At the r²SCAN level, interstitial boron diffusion in vanadium monocarbide (VC) [#225] (at the top of the highest barrier on the 3D diffusion pathway, 2 C neighboring B) (remark: run without spin, though r2SCAN would give the crystal moments) shows a shortest B-C interatomic distance of 1.45 Å, a distance between the B atom and the closest V site of the perfect lattice of 1.47 Å and a jump length of B of 2.08 Å.

At the rev-vdW-DF2 level, *CHNH₂ → *NH₂ + *CH on the Si-terminated (110) facet of Mo₅Si₃ (remark: not checked against measurements) shows a reaction energy at infinite separation of the adsorbed species of -1.07 eV.

According to r2SCAN on r2SCAN+rVV10 geometries, reacted MeOH (split into CH3O (on Y) and H (on O)) on bare bixbyite Y2O3(111) (coverage 0.52 per nm²) (remark: other products may be lower) has an adsorbate-induced VL shift vs. the surface before adsorption of -0.23 eV.

According to ωB97M-V/C-PCM//B3LYP-D4, Sc–O bond cleavage in ScCl₂(H₂O)-OSc(OH)₂(H₂O) (a cluster model of Sc₂O₃) by H₃PO₄ in aqueous solution (3 extra explicit H2O, [etchant] = 1 M, incoming ligand coordinates to the metal first) (remark: this method missed its lab check; the change with temperature is unreliable; the metal has fewer neighbors than in many solids, so may react far more easily than its film; the metal may hold too few waters; ωB97M-V's barriers on metals are below measured ones; forms with a further bridge, which can be much lower, were left out) has a log₁₀(k_TST/s⁻¹) per bond (80 °C, [etchant] = 1 M) of 4.4 and a log₁₀(k_TST/s⁻¹) per bond (160 °C, [etchant] = 1 M) of 5.7.

According to ωB97M-V/SMD//B3LYP-D4, the aqueous cleavage of the Si-Si bond of SiF3-Si(SiH3)2GeH3 (a cluster model of SiGe) by HF2⁻ (3 further explicit waters, etchant at 1 mol/L, associative path) (remark: this method missed its lab check) has an in vacuo electronic energy contribution to the free energy of activation at 25 °C of 62.1 kJ mol⁻¹, a ΔΔG‡_solv (continuum model, 25 °C) of -43.9 kJ mol⁻¹, a ΔZPE‡ at 25 °C of 3.0 kJ mol⁻¹, a thermal enthalpy part of the Gibbs energy barrier at 25 °C of -5.8 kJ mol⁻¹ and an entropic contribution (−TΔS‡) to the Gibbs free energy of activation at 25 °C of 12.6 kJ mol⁻¹.

At the GGA-PBEsol level, GB diffusion of Mg in the Σ5 (210)[001] symmetric tilt GB of fcc Cu (remark: the same calculation in r2SCAN missed its lab check; may depend on the cell's width) shows a change in diffusion activation energy from bulk to boundary (direction of lowest activation energy) of -0.49 eV and an activation energy in the easiest direction minus the bulk value, plus the segregation energy of -1.25 eV.

At the r²SCAN level, O_i near the Al₂O₃/GaN(0001) interface (3.8 Å into the amorphous Al2O3 from interface 1, the Ga face, (0001), of GaN against Al2O3, bonded to 2 Al + 1 Ga at charge 0, bonded to 2 Al + 1 Ga at charge -2, Fermi level at the VBM of GaN, against O2 molecules) (remark: one site in one model; the defect moves or rebonds away from this site; not checked against measurements) shows a formation energy of the 0 charge state of 0.50 eV and a formation energy of the -1 charge state of 1.04 eV.

According to ωB97M-V/SMD//B3LYP-D4, the third transition state in the aqueous cleavage of the Si-N bond of Si(CH2SiH3)(OH)2-NHSiH3 (a cluster model of SiCN) by F⁻ with NH4⁺ (3 further explicit waters, etchant at 1 mol/L, its parts already together, associative path; at this point: H transfer) has a Wiberg bond index of the Si–N bond to the leaving group of 0.34, an IAO atomic charge at the Si centre of 1.77 e and an IAO charge on the leaving N of -0.94 e.

According to r²SCAN, an O atom (bonded to 4 Zn; 2.82 Å from the defect) at interstitial H (charge -1; as H on metal; nearest metals Zn at 1.6 Å, Zn at 1.7 Å, Zn at 2.8 Å, Zn at 2.8 Å and Ga at 2.9 Å) in amorphous In-Ga-Zn-O (In:Ga:Zn = 1:3:6) (remark: such values missed their lab check; a learned potential made the glass; usually not the lowest form at this charge; includes a lasting rearrangement of the glass) has a ¹⁷O C_Q of 3.77 MHz and an electric-field-gradient (EFG) asymmetry η of 0.17.

According to rev-vdW-DF2, the band of the O-H stretch of OH bonded to Hf (the 3rd highest in wavenumber of 3 such; one mode per cell) at the reacting site before the step Hf-O-H* + AlMe3 → Hf-O-AlMe2* + CH4 (earlier: HfCl4 binds at O-H and loses Cl as HCl, then H2O replaces the grafted group's Cl with OH, releasing HCl (three times)) on α-cristobalite SiO₂(101) surface with 4.9 single silanol groups per nm² (lateral cell size 1.6 nm²) (remark: such values missed their lab check in r2SCAN+rVV10) has a harmonic frequency ω of 3683 cm^-1.

At the HISS level, near-interfacial Cu_i defect in an a-Al₂O₃/a-InGaZn₄O₇ stack (1.8 Å inside a-Al₂O₃ from interface 1, O coordination number 4 (q = +3) and 4 (q = +1)) (remark: one site in one model; not converged with the cell's size; the same calculation in HSE06 missed its lab check) shows a Fermi level above the amorphous InGaZn₄O₇ VBM at which charge states +2 and +1 have equal formation energy of 2.66 eV.

According to r²SCAN, a near-interface O vacancy plus F at the 4H-SiC(112̄0)/SiO₂ interface (a-SiO₂ side of interface 1, d = 0.6 Å) (remark: one site in one model; shallow levels aren't counted) has a stable charge state q at EF = EV (4H-SiC) of 1 e and a q at EF = E_CBM (4H-SiC) of -1 e.

At the ωB97M-V with measured sublimation enthalpies level, the reaction WOCl4(g) + 3/2 chd(g) → W(s) + 4/3 C6H6(g) + CO(g) + 4 HCl(g) (chd: 1,3-cyclohexadiene) (remark: this method missed its lab check) shows a heat of reaction at 298 K (ΔH) of 1.00 eV.

According to r2SCAN+rVV10, a surface O atom (bonded to 2 Al, and to Si of the adsorbate; level with the adsorbate-free surface's top heavy atom; one of 3 alike) beside the adsorbed product of the step O-H* + (O)2SiHCl* → (O)3SiH* + HCl (earlier: SiHCl3 binds at O-H and loses Cl as HCl, then the grafted group loses Cl as HCl to another O-H) on (0001)-oriented α-Al₂O₃ with its surface hydroxylated to 15.3 bridging OH per nm² (0.73 nm⁻² coverage) (remark: the product may have lower forms) has a shortest O-Al bond distance of 1.79 Å, a largest bond length d(O–Al) of 1.99 Å and a surface–adsorbate O–Si bond length of 1.60 Å.

According to r2SCAN with HSE06 band edges, a chromium interstitial in B-niobium(V) oxide (remark: a lower state may be missing; an unsure finite-size correction) has a ZPL position for electron capture by a center of charge +4 of 2.31 eV, a lattice reorganization energy λ (e⁻ capture, initial q = +4) of 0.98 eV, an average phonon energy for electron capture in charge state +4 of 70 meV, a lower bound on the Huang–Rhys factor S for electron capture in charge state +4 of 14.0, a classical NMP barrier (e⁻ capture, initial charge state +4) of 0.45 eV and a full width at half maximum of the emission band at 300 K for electron capture at charge +4 of 0.66 eV.

According to DD-PBE0 on HSE06 geometries, Au on Si's site next to interstitial Na in diamond cubic Si [Fd-3m] (charge +1, spin 1/2, about Cs symmetry, nucleus: Si with 4 Si at 2.35 to 2.36 Å, 3.77 Å from the atom with the most spin, mean of 2 alike) (remark: the ground state is unsure) has a N↑ − N↓ in the atom's Voronoi cell of 0.031 electrons.

At the r2SCAN+rVV10//rev-vdW-DF2 level, the reaction AlH3(N(CH3)3)* → AlH2(N(CH3)3)* + H* on Ru(0001) precovered with 3.1 Me-amd per nm² (1.59 nm² cell, Me-amd: N,N'-dimethylacetamidinate) (remark: the same calculation in rev-vdW-DF2 missed its lab check on clean surfaces' barriers; the clean surface's cell may differ in width) shows a change in transition-state energy from the clean surface, with both energies relative to the gas of 1.95 eV.

According to r2SCAN with semicore states, an O atom (bonded to 2 Ga and 1 Zn at 1.85 to 1.97 Å) in amorphous In-Ga-Zn-O (In:Ga:Zn = 1:4:1) (defect-free, melt-quenched sample 6) (remark: such values missed their lab check; a learned potential made the glass) has a ¹⁷O C_Q of 4.90 MHz.

According to LAK on r2SCAN geometries, a Zn atom (bonded to 4 O; 3.60 Å from the defect) at an O vacancy (charge 0; the missing O was bonded to 4 Zn; nearest metals Zn at 1.3 Å, Zn at 1.7 Å, Zn at 1.8 Å, Zn at 2.9 Å and Zn at 3.5 Å) in Ga-Zn-O in the amorphous phase (Ga:Zn at. ratio 1:5) (remark: such values missed their lab check; a learned potential made the glass) has a ⁶⁷Zn NMR quadrupolar coupling parameter C_Q of 14.9 MHz.

According to GGA-PBEsol, ZrN [Fm-3m] (under a constant hydrostatic pressure of 8 GPa, in tension along [100], other stresses relaxed, stress and strain counted from the hydrostatic state) (remark: past the first instability in r2SCAN) has a true stress at 10% tensile strain of 36.2 GPa, a true stress at 12.5% tensile strain of 37.7 GPa, a true stress at 15% tensile strain of 37.4 GPa and a true stress at 17.5% tensile strain of 36.6 GPa.

According to RPBE//rev-vdW-DF2, SiH₂Cl₂ adsorbed on the Si-terminated NiSi₂(111) surface precovered with 15.6 Si atoms/nm² (simulation cell of 1.15 nm² in the surface plane) (remark: the same calculation in rev-vdW-DF2 missed its lab check on clean surfaces) has a chemisorption or physisorption energy (negative if bound) of 0.20 eV and an E_ads − E_ads(clean surface), positive if weaker of 0.01 eV.

According to r2SCAN+rVV10//rev-vdW-DF2, the reaction Ti(CH3)Cl3* + Al* → Ti(CH3)Cl2* + AlCl* on Al-terminated γ-TiAl(110) precovered with 17.5 Al per nm² (1.37 nm² cell) (remark: the same calculation in rev-vdW-DF2 missed its lab check on clean surfaces' barriers; the energy of spin polarization is rev-vdW-DF2's; only an estimate, as no saddle converged; the slab's lower magnetic state isn't used; the top lies below the separated reactants or products) has an activation barrier from reactants adsorbed at infinite separation of -0.13 eV.

According to harmonic transition-state theory on RPBE//rev-vdW-DF2, the reaction SiH3CH3* → SiH2CH3* + H* on Ni/Si-terminated NiSi(111) precovered with 2.6 Si per nm² (1.16 nm² cell) has a log10 of the backward rate constant in site⁻¹ s⁻¹ at 300 °C and unit coverages of 1.3 and a common logarithm of the reaction probability per molecule striking the surface from the gas at 300 °C of -9.8.

According to transition-state theory on RPBE with r2SCAN+rVV10's prefactor, a single Au adatom at a B step (with a triangular microfacet) of Ir(111) (remark: the same calculation in r2SCAN+rVV10 missed its lab check on barriers) has a rate constant k(25 °C) per path for terrace hops of 6.1e+09 s⁻¹, a rate constant k(100 °C) per path for terrace hops of 1.8e+10 s⁻¹ and a rate constant k(250 °C) per path for terrace hops of 6e+10 s⁻¹.

According to r2SCAN+rVV10, lutetium-doped Hf₀.₅Zr₀.₅O₂ in the polar Pca2_1 phase, Lu on 6.25% of cation sites with compensating V_O on 1.56% of O sites (ε = +2% (biaxial), (111) film, Hf₁₅Zr₁₅Lu₂O₆₃ SQS supercell, uniform P reversal along the tetragonal-mediated path) has a saddle-point volume per cation site of 34.19 Å^3 and a theoretical band gap (at the transition state) of 4.09 eV.

At the DD-r2SCAN level, a nitrogen interstitial in copper(I) oxide (Cu₂O) [#224] (lowest-energy structure on the migration pathway) (remark: a rival form or path lies close; not checked against measurements) shows a relaxation volume for q = +1, EF at the VBM of 2.5 Å^3 and a relaxation volume (charge state +1, electron reservoir at the CBM) of 5.8 Å^3.

At the r²SCAN level, an O atom (neighbours Ga at 1.80 Å (which has 4 O), Ga at 1.90 Å (4 O), In at 2.20 Å (5 O); 2.41 Å from the defect) at interstitial H (charge -1; as H on metal; nearest metals Ga at 1.7 Å, In at 1.9 Å, In at 2.4 Å, Ga at 2.9 Å and Ga at 3.4 Å) in amorphous In-Ga oxide (In:Ga = 1:2) (remark: such values missed their lab check; a learned potential made the glass; usually not the lowest form at this charge) shows a ¹⁷O C_Q of 3.38 MHz and an electric-field-gradient (EFG) asymmetry η of 0.72.

According to r2SCAN+rVV10, one HF molecule in GeO₂ glass (site of lowest insertion energy in one supercell, nearest atom of the unperturbed glass 2.4 Å from its center, tightest contact H–O 1.45 Å) (remark: not checked against measurements; a learned potential made the glass) has an E(host + dissolved gas) − E(host) − E(free gas) of -0.71 eV and an E_sol(with ZPE) − E_sol(without ZPE) of 0.07 eV.

According to PBEsol ΔSCF on r2SCAN+rVV10 geometries, a C atom (in a molecule with no bond to the surface; bonded to 3 H and C; one of 4 alike) of intact adsorbed SiH3(NiPr2) on am-InGaZnO₄ with a surface OH concentration of 6.9 per nm² (0.86 nm⁻² coverage) (remark: its lab check passed, but had no case like this; one small patch, and a learned potential made the glass; the surface is metastable, as it has a lower form) has a binding energy Eb of the carbon 1s level with respect to the vacuum level of the surface without adsorbates (calibrated to one measured line) of 289.61 eV.

At the HSE06 ΔSCF on r2SCAN+rVV10 geometries level, an O atom (in CHO2; bonded to C, and to Hf of the surface; one of 2 alike) of reacted HCOOH (split into CHO2 (on Hf) and H (on O)) on am-HfO₂ with a surface F concentration of 6.7 at./nm² (0.84 nm⁻² coverage) (remark: its lab check passed, but had no case like this; one small patch, and a learned potential made the glass; the surface is metastable, as it has a lower form; other products may be lower) shows a binding energy Eb of the oxygen 1s level with respect to the vacuum level of the surface without adsorbates (calibrated to one measured line) of 537.43 eV and an O 1s core-level shift with respect to the substrate line of 1.81 eV.

According to RPBE//r2SCAN+rVV10, the etch step CHF3(g) → CHF2 (on 1 O and 1 Ti) + F (on 1 Ti) (CHF3 breaking its C-F bond) on bare TiO₂-terminated tetragonal SrTiO₃(001) (lateral cell area of 1.21 nm²) (remark: not checked against measurements) has an intrinsic barrier from the adsorbed state of 1.51 eV, a transition-state energy relative to the separated reactants of 1.61 eV, an Ea,rev of 3.02 eV and an overall barrier (largest rise from any state to a later one) of 1.61 eV.

At the r2SCAN on HSE06 geometries level, aluminum substituting for gallium neighboring lithium substituting for gallium in wurtzite gallium(III) nitride [#186] (charge 0, spin 1, about C1 symmetry, nucleus: N with 3 Ga at 1.89 to 1.91 Å and 1 Li at 1.92 Å, 3.4 Å from the atom with the most spin) shows a ¹⁴N nuclear quadrupole coupling constant of -1.58 MHz and a N↑ − N↓ in the atom's Voronoi cell of 0.096 electrons.